DFT results

| crystal | symmetry | system | method | energy above the competing-phase mixture (RPBE) [meV per atom] |
|---|---|---|---|---|
| N20 Sc4 Ti15 W1 | P4/m | compare: mixture | RPBE against the same mixture relaxed again | 38 |
| Ba5 O15 Pa4 | P-3c1 | compare: mixture | RPBE against the same mixture relaxed again | 45 |
| C8 Hf2 Sc4 Sn1 Ta4 | P2/m | compare: mixture | RPBE against the same mixture relaxed again | 58 |
| As8 Cu1 Pd3 | R-3 | compare: mixture | RPBE against the same mixture relaxed again | 49 |
| Ca1 N10 Ta4 Ti2 | Cm | compare: mixture | RPBE against the same mixture relaxed again | 34 |
| Al1 Ga2 Se3 | P-31m | compare: mixture | RPBE against the same mixture relaxed again | 11 |
| PdSn | Pnma | compare: mixture | RPBE against the same mixture relaxed again | -39 |
| La7 N14 Sr1 Zr6 | R-3 | compare: mixture | RPBE against the same mixture relaxed again | 44 |
| Y2Zn | Pnma | compare: mixture | RPBE against the same mixture relaxed again | -8 |
| BaMgIr | P4/nmm | compare: mixture | RPBE against the same mixture relaxed again | 49 |
| Ba3Nb8HO13 | Cmmm | compare: mixture | RPBE against the same mixture relaxed again | 29 |
| Li1 Te5 Y1 | Cmcm | compare: mixture | RPBE against the same mixture relaxed again | 26 |
| CuMg4O5 | Pnnm | compare: mixture | RPBE against the same mixture relaxed again | 42 |
| Al2 Mo1 Si2 Ti1 | F222 | compare: mixture | RPBE against the same mixture relaxed again | 95 |
| Ca1 Co1 I4 Sb1 Sc2 | R3m | compare: mixture | RPBE against the same mixture relaxed again | -7 |
| C1 Ru3 Ta1 | Pm-3m | compare: mixture | RPBE against the same mixture relaxed again | 166 |